Calculated properties

Calculations on CIF₃ (space group Cmc2₁) with HSEsol yield a calculated bandgap of 4.66 eV. With r2SCAN+D3(BJ), we obtain for CsScH2P2O8 (space group P21/c) a harmonic mean of the directional hole effective masses of 2.652 mₑ. Calculations on Zr₃Ni₂Si₃Ge (space group Cm) with HSE06 yield a density of states within about 0.2 eV of the Fermi energy of 0.256 states/eV per atom. Calculations on C₁₀H₈BrN₃O₂ (space group P2₁/m) with evGW@r2SCAN yield a calculated smallest direct gap of 5.695 eV.